First-principles data

Within HSE06 ΔSCF on r²SCAN geometries, a Zn atom (neighbours O at 1.84, 1.87 and 1.96 Å; nearest metal Ga at 3.05 Å; 2.42 Å from the defect) at an O vacancy (charge +2; the missing O was bonded to 2 In and 1 Zn; nearest metals In at 1.9 Å, In at 2.3 Å, Zn at 2.4 Å, Ga at 3.4 Å and Ga at 3.5 Å) in InGaZnO₄ in the amorphous phase (remark: not checked against measurements; a learned potential made the glass; includes a lasting rearrangement of the glass; without the cell's charged background, about 0.2 eV higher per unit of positive charge) is found to have a Zn 2p core-level binding energy shift relative to the Zn average in the defect-free film of 0.84 eV.